Simulation summary

decomposition of surface-bound O3 to surface-bound O2 and O on Ru(0001) with 2.0 coadsorbed CH2CHCHCH2 per nm², periodic surface cell of 1.02 square nanometres by harmonic transition-state theory on rev-vdW-DF2 (remark: this method missed its lab check on clean surfaces' barriers; an adsorbed state may be short-lived; no saddle, as the path falls straight to the products; may be too fast, as any rise to the separated fragments isn't counted; a reactant or product has no intact minimum; further bonds break past the saddle) -> 300 °C reverse rate constant per site at unit coverages, log10(k/s⁻¹) -12.3
α-cristobalite SiO2(101) at a hydroxyl coverage of 4.9 nm⁻² (one OH per silanol Si), reaction O-SiF3* + H2O → O-SiF2(OH)* + HF (co-reactant's ligand exchange; following O-H* + SiF4 → O-SiF3* + HF; the grafted Si is bonded to one O of the surface), computational cell spanning 1.63 nm^2 by RPBE//r²SCAN+rVV10 (remark: r2SCAN+rVV10 missed its lab check on barriers; a higher saddle may lie on the way) -> reaction barrier with respect to the adsorbed initial state 1.16 eV, energy of the transition state with respect to the infinitely separated reactants 0.76 eV, reverse barrier height measured from the adsorbed product state 0.80 eV, overall energy barrier including desorption (largest rise from any state to a subsequent one) 1.16 eV
Pt substituted at the Ta position in non-crystalline Ta40W35Si25, arithmetic mean over sites by r²SCAN (remark: not checked against measurements; a learned potential made the glass; only 2 sites gave a value; sites were chosen for an easy hop of the host's atom) -> E_bind to an adjacent Ta vacancy (> 0 for attraction) 0.06 eV, vacancy-mediated migration barrier into an adjacent Ta vacancy 0.55 eV, vacancy-mechanism activation energy referenced to Ta self-diffusion, ΔE_m − E_b with E_b positive for attraction -0.45 eV
ruthenium monoaluminide (RuAl) (Pm-3m), cleavage along a (110) plane doped with Al at Ru sites, Al coverage 1.99 nm⁻², or 1 per 4 primitive cells of the plane, charge-neutral cell, cleaved across a 2.11 Å interplanar gap, both faces terminated by Ru and Al by r²SCAN (remark: not checked against measurements; r2SCAN probably overstates the clean faces' magnetism) -> change in the work of rigid separation from the pure host value, per aluminum atom -0.79 eV, maximum traction under rigid separation 33.4 GPa, peak traction change Δσ_max/σ_max,0 relative to the pure crystal -5.6 %
cassiterite (tin(IV) oxide), Sn-site Rh, charge +1, spin 1, about D2h symmetry, nucleus: Rh with 6 O at 1.94 to 1.96 Å, part of the defect and with the most spin by r²SCAN on HSE06 geometries (remark: transition-metal guests' couplings missed their lab check; the orbital term is left out, and may be large) -> ¹⁰³Rh isotropic hyperfine parameter a 35.1 MHz, anisotropic ¹⁰³Rh hyperfine constant b (A∥ = a + 2b) -9.48 MHz
reaction Ni(iPr-amd)2* → Ni(iPr-amd)* + iPr-amd* on Ni/Si-terminated NiSi(111), iPr-amd: N,N'-diisopropylacetamidinate by r²SCAN+rVV10//rev-vdW-DF2 (remark: the same calculation in rev-vdW-DF2 missed its lab check; the surface itself rearranges; no saddle was found on the path) -> E_a along the proposed path (from the adsorbed reactant) 0.92 eV, peak energy of the proposed reaction pathway with respect to the gaseous reactant -2.96 eV
m-hafnium(IV) oxide, Hf-site La neighboring interstitial Li, charge +1, spin 1/2, about C1 symmetry, nucleus: O with 3 Hf at 2.03 to 2.13 Å, 2.74 Å from the atom with the most spin by r²SCAN on HSE06 geometries -> Voronoi atomic spin population ρ 0.028 electrons
thermal ALD of NiAl on Al-terminated NiAl(100) from NiCp(NO), then Al(N(CH3)2)3, then H2, doses: 10 Pa for 2 s then 100 Pa for 10 s then 100 Pa for 10 s, with 5 s purges by a mean-field microkinetic model on optB88-vdW//rev-vdW-DF2 (worse than guessing on published processes) (remark: this model missed its lab check; growth from the precursor alone may be false; the precursor already loosens a ligand as it lands; the model has no sink for the precursor's carbon, so any that stays limits growth; saturation is unsure, as dense layers rebuild the surface; no growth of NiAl, with solid AlN favoured; that may be false, as this functional puts deposition too far uphill) -> net Al GPC at 100 °C 0.00 atoms/nm², net Ni GPC at 100 °C 0.00 atoms/nm², net Al GPC at 300 °C 0.00 atoms/nm², net Ni GPC at 300 °C 0.00 atoms/nm²
gaseous RhMeF, name: fluoro(methyl)rhodium by binary-encounter-Bethe (BEB) theory on Hartree-Fock orbitals with an ωB97M-V threshold (remark: not checked against measurements) -> total cross section for ionization by electron impact at 10 eV 0.0386 Å²
cubic gallium monoarsenide, As-site C neighboring Ga on the As site, charge 0, spin 1/2, about Cs symmetry, nucleus: Ga with 1 Ga at 2.38 Å and 3 As at 2.45 to 2.47 Å, 2.38 Å from the atom with the most spin by DD-PBE0 on HSE06 geometries (remark: probably depends on the cell's size; rough, as it's sensitive to the k-mesh; the isotropic part lacks core polarization) -> isotropic hf interaction constant a of ⁶⁹Ga -55.2 MHz, axial hyperfine coupling constant b of ⁶⁹Ga (with A∥ = a + 2b) -0.91 MHz
aqueous cleavage of the Si-P bond of SiH2(OH)-PH2 (a cluster model of phosphorus-doped silicon) by acid hydrolysis with H3O⁺, 3 additional explicit water molecules, 1 M etchant, direct pathway without adduct formation by r²SCAN-D4/SMD//B3LYP-D4 (remark: this method missed its lab check; no saddle was found, so a constrained structure stands in for it; probably too high, as the hydronium must stay beside the bond) -> Gibbs energy of the second transition state relative to the separated reactants (Si-O forms, Si-P breaks and H transfer, 25 °C) 59.1 kJ/mol
interstitial-type In defect near the boundary of non-crystalline HfO2 on non-crystalline In3GaZn2O8, 5.3 Å into the amorphous HfO2 from interface 1, bonded to 6 O at charge +3, bonded to 1 Hf + 4 O at charge +1 by HISS (remark: one site in one model; includes a wider rearrangement of the stack; the defect moves or rebonds away from this site; not converged with the cell's size; its depth differs with its charge; the same calculation in HSE06 missed its lab check) -> E(+3/+1) − E_V, with E_V of amorphous In3GaZn2O8 2.92 eV
amorphous gallium zinc oxide with an atomic Ga:Zn ratio of 1:2, O atom (neighbours Zn at 1.93 Å (which has 2 O), Zn at 1.94 Å (4 O), Ga at 2.04 Å (4 O), Zn at 2.14 Å (4 O); 2.66 Å from the defect) at an O vacancy holding one H (charge 0; as H on metal; the missing O was bonded to 1 Ga and 3 Zn; nearest metals Ga at 2.0 Å, Zn at 2.0 Å, Zn at 2.5 Å, Zn at 2.5 Å and Zn at 2.8 Å) by r²SCAN (remark: not checked against measurements; a learned potential made the glass; this form is never the stable one in HSE06) -> ¹⁷O isotropic hyperfine coupling constant -23.7 MHz, smallest-magnitude ¹⁷O A-tensor principal component -14.9 MHz, intermediate-magnitude principal value of the ¹⁷O hyperfine tensor -15.2 MHz, largest-magnitude principal value of the ¹⁷O hyperfine tensor -41.2 MHz
6-layer WS2 in AbA CaC BcB CaC AbA BcB stacking, bottom-up stacking notation, uppercase anions by HSE06 on r²SCAN+rVV10 geometries (remark: not checked against measurements) -> calculated electronic band gap 1.65 eV
transition state of the gas-phase protolysis TaHCp2Cl2 + HCl → TaCp2Cl3 + H2, on the singlet potential energy surface by ωB97X-D3(BJ) -> modulus of the imaginary frequency ω‡ 337 cm-1, d(Ta–H) of the additional bond between the reactants 2.13 Å, order of the additional tantalum-hydrogen bond between the two reacting species from Mayer analysis 0.18, net charge of the first reactant fragment from Hirshfeld population analysis 0.29 e
amorphous oxide with a metal composition of In:Ga:Zn = 3:2:1, Zn atom (bonded to 5 O; 3.86 Å from the defect) at interstitial H (charge +1; as a hydroxyl; nearest metals In at 2.3 Å, In at 2.5 Å, In at 2.6 Å, Zn at 2.7 Å and In at 2.8 Å) by r²SCAN (remark: such values missed their lab check; a learned potential made the glass) -> C_Q (e²qQ/h) of ⁶⁷Zn 29.8 MHz, quadrupolar asymmetry parameter η_Q 0.72
reaction RhCp(CO)2(g) + 29/6 O3(g) → Rh(s) + 7 CO2(g) + 5/2 H2O(g) by rev-vdW-DF2 (remark: this method missed its lab check, putting depositions too far uphill) -> electronic energy of reaction -37.78 eV, Gibbs free energy change at 200 °C for gaseous reactants and products each at 1 bar -39.69 eV, Gibbs free energy change at 300 °C for gaseous reactants and products each at 1 bar -40.14 eV, Gibbs free energy change at 400 °C for gaseous reactants and products each at 1 bar -40.58 eV
a-Si:H with 10 at.% H (H12Si108 model), reaction Si-H + HBr → Si-Br + H2 of one molecule with one Si-H bond, one 1.49 Å site chosen for a low transition-state energy, attacked Si having nearest neighbours H (1.49 Å) and Si (2.32, 2.32, 2.35 Å), leaving H having 1 Si by r²SCAN on r²SCAN+rVV10 geometries (remark: barely checked against measurements; a learned potential made the glass; other bonds change too; probably about 0.2 eV too low, to judge by coupled cluster on molecules; the highest of 3 saddles; a higher saddle may lie on the way) -> barrier to reaction from the molecule's energetically most favourable state beside the bond 0.19 eV
uncovered (111) face of In2O3 in its bixbyite form, C atom (bonded to H and 2 C; one of 5 alike) of intact adsorbed aniline, 0.56 nm⁻² coverage by HSE06 ΔSCF on r²SCAN+rVV10 geometries (remark: not checked against measurements) -> core-level C 1s binding-energy shift relative to C bonded to H and 2 C in gaseous aniline, a mean over 5 such atoms 0.44 eV
N adsorbed on Co/Si-terminated CoSi(100), lowest-energy site at a coverage of 1.3 N/nm² by rev-vdW-DF2 -> lowest of the three N normal-mode frequencies in a rigid host 240 cm-1, middle of the three vibrational frequencies of N (host atoms fixed) 461 cm-1, N vib. freq. (fixed host, max. of 3 modes) 718 cm-1
alpha-gallium sesquioxide, O-site C by HSE -> d_NN(C–O) at q = +6 1.27 Å, carbon displacement from the lattice site in the +6 charge state 1.33 Å
wurtzite aluminium nitride, Al-site Ga neighboring an Al-site vacancy, charge -1, spin 1, about C1 symmetry, nucleus: Al with 4 N at 1.86 to 1.89 Å, 3.8 Å from the atom with the most spin, mean of 2 alike by DD-PBE0 on HSE06 geometries (remark: the isotropic part lacks core polarization) -> a_iso(²⁷Al) -14.1 MHz, b(²⁷Al) = (A_∥ − A_iso)/2 0.64 MHz
gas-phase dissociation NbCl4(NEtMe)⁺ → NbCl4⁺ + NEtMe by ωB97M-V//ωB97X-D3(BJ) (remark: not checked against measurements; the ion is at best metastable) -> D(0 K) 1.88 eV
amorphous gallium zinc oxide with an atomic Ga:Zn ratio of 1:5, O atom (bonded to 2 Ga and 1 Zn at 1.79 to 2.12 Å), pristine structure from quench run 5 by HSE06 on r²SCAN geometries (remark: such values missed their lab check; a learned potential made the glass) -> C_Q(¹⁷O) 5.41 MHz